Computed values

| Crystal | Space group | System | Theory | Remark | Δρ⊥/ρ0 (orbital, averaged over three axes, Bλ = 100 T·nm) [%] | Δρ⊥/ρ0 (orbital, averaged over three axes, Bλ = 1000 T·nm) [%] | Longitudinal orbital MR (three-axis average, field × mean free path = 100 T nm) [%] | Longitudinal orbital MR (three-axis average, field × mean free path = 1000 T nm) [%] |
|---|---|---|---|---|---|---|---|---|
| NbRu | P4/mmm | r2SCAN structure | PBEsol + Boltzmann transport with a constant mean free path | not checked against measurements; the lattice has imaginary phonons at 295 K in one or more functionals | 0.52 | 20 | 0.27 | 7.7 |
| Y₂BiO₂ | I4/mmm | r²SCAN geometry | LAK + Boltzmann transport with a constant mean free path | not checked against measurements | 0.52 | 21 | 0.18 | 4.9 |
| Ni2CuSb | Fm-3m | r2SCAN structure | LAK + Boltzmann transport with a constant mean free path | not checked against measurements; the lattice has imaginary phonons at 295 K in one or more functionals | 0.50 | 14 | 0.17 | 6.5 |
| LuPt | Pnma | r2SCAN-relaxed structure, b < c < a | r2SCAN+SOC + Boltzmann transport with a constant mean free path | not checked against measurements | 2.0 | 57 | 0.83 | 16 |
| ZrPdGe | Pnma | r2SCAN structure, axes b < a < c | r2SCAN + Boltzmann transport with a constant mean free path | not checked against measurements; its Fermi surface is small, so slight doping could change this greatly | 5.2 | 180 | 0.88 | 15 |
| Cu3Au-type HfRh₃ | - | r²SCAN geometry | r2SCAN + Boltzmann transport with a constant mean free path | not checked against measurements | 0.35 | 17 | 0.13 | 3.1 |
| BaPdSn₃ | I4mm | r²SCAN geometry | PBEsol + Boltzmann transport with a constant mean free path | not checked against measurements | 2.3 | 57 | 1.4 | 23 |
| SrNiGe | Pnma | geometry optimized at the r²SCAN level, axis convention b < a < c | HSE06 + Boltzmann transport with a constant mean free path | not checked against measurements | 1.4 | 56 | 0.50 | 15 |